With HSE06, we obtain for a (110) thin film of SrCd₂ (about 11 Å thick, with Mg for the outermost Cd) a calculated band gap of 0.00 eV.

Calculations on a freestanding sheet of GaAl₂Te₃ (space group C2/m) (1 layer) with TASK yield an electron affinity of 2.56 eV.